Relaxed structures from a DFT study of the aqueous cleavage of the Ge-O bond of Ge(GeH3)2(OH)-OGeH3 (a cluster model of germanium's native oxide) by water; 3 further explicit waters

They can include metastable forms and fragments. Learned potentials proposed many of the starting structures.

The reactants' complex (4 Ge, 18 H and 6 O atoms, singlet), relaxed in B3LYP-D4 in a continuum of water:
28
pbc="F F F"
O 0.177 -0.503 1.543
Ge 0.812 -1.201 -0.025
Ge -0.388 -3.276 -0.504
Ge 3.246 -1.153 0.219
O 0.23 -0.047 -1.312
Ge 1.051 1.416 -2.02
O 0.292 2.183 1.864
O -2.551 -0.828 1.495
O -1.718 3.079 0.237
O -2.404 0.602 -0.815
H -0.798 -0.663 1.617
H 0.315 -4.025 -1.652
H -1.834 -2.946 -0.923
H -0.406 -4.169 0.75
H 3.708 0.265 0.602
H 3.642 -2.145 1.327
H 3.905 -1.572 -1.107
H -0.041 2.083 -2.867
H 2.229 0.912 -2.871
H 1.529 2.314 -0.869
H 0.104 2.343 2.801
H 0.284 1.194 1.764
H -2.771 -1.745 1.272
H -2.598 -0.336 0.632
H -1.289 3.606 -0.453
H -0.979 2.793 0.834
H -2.247 1.514 -0.47
H -1.498 0.307 -1.07

The products' complex (4 Ge, 18 H and 6 O atoms, singlet), relaxed in B3LYP-D4 in a continuum of water:
28
pbc="F F F"
O -0.287 0.727 1.407
Ge -0.813 -0.961 0.891
Ge 0.603 -2.639 1.966
Ge -3.241 -0.896 1.156
O 1.995 0.114 -1.452
Ge 3.266 -0.203 -0.187
O -0.396 -1.055 -0.888
O -2.148 0.646 -2.153
O -1.046 2.555 -0.547
O 1.331 2.686 -1.963
H 0.679 0.784 1.499
H 1.693 -3.095 0.981
H 1.251 -2.025 3.219
H -0.262 -3.845 2.374
H -3.605 -1.174 2.626
H -3.874 -1.972 0.257
H -3.763 0.495 0.75
H 3.772 -1.645 -0.361
H 2.64 0.003 1.204
H 4.351 0.837 -0.495
H 1.137 -0.343 -1.245
H -1.04 -0.516 -1.416
H -3.051 0.463 -1.853
H -1.836 1.4 -1.586
H -0.204 2.695 -1.043
H -0.787 1.957 0.193
H 1.626 1.755 -1.772
H 2.007 3.252 -1.562
